At the r²SCAN+rVV10 level, the reaction O-H* + ZrCl4 → O-ZrCl3* + HCl (first ligand exchange) on hydroxylated monoclinic HfO2(001), with 7.6 bridging OH per nm² (simulation cell of area 1.06 nm²) (remark: charges from the smooth valence density) shows an AIM charge of the reacting H atom in the transition structure of 0.48 e, an AIM charge of the reacting Zr atom in the transition structure of 2.51 e and an AIM charge of the reacting Cl atom in the transition structure of -0.53 e. According to r²SCAN+rVV10, the reaction O-H* + RuO4 → O-RuO3(OH)* on (101)-oriented α-cristobalite SiO2 with single ≡Si–OH groups at a surface concentration of 4.9 nm⁻² (supercell area of 1.63 nm²) has an atoms-in-molecules (AIM) charge of the reacting H atom at the transition state of 0.65 e and an atoms-in-molecules (AIM) charge of the reacting Ru atom at the transition state of 2.44 e.